[PET-MAD-S 1.6 (machine-learned potential)] Al4 As2 P1 Sb1 (Pmm2): volume = 23.8 Å^3/atom
[DFT-LDA] Cu2AlGaO4 (Imm2), +0.5% biaxial strain in the (001) plane: calculated minimum direct band gap = 1.356 eV
[PBE+SOC] diamond (C): calculated E_gap = 4.13 eV [measured: band gap = 5.47 eV (diamond, 300 K)]
[DFT (PBE)] C5 Hf2 Ti3 (R-3m), ε_biax = -1% in the (0001) plane: density of electronic states g(E) within roughly 0.2 eV on either side of the Fermi level = 0.155 states/eV per atom, strain energy = 3.765 meV/atom, mean in-plane stress (negative in compression) = -5.436 GPa